LuLaO2 in R-3m, (11-20) surface, 5.1 Å film / r2SCAN meta-GGA / density of states within about 0.2 eV of the Fermi level 0.493 states/eV per atom
Hf2Nb2CN2 in Imm2 / GGA-PBEsol / bulk modulus 253 GPa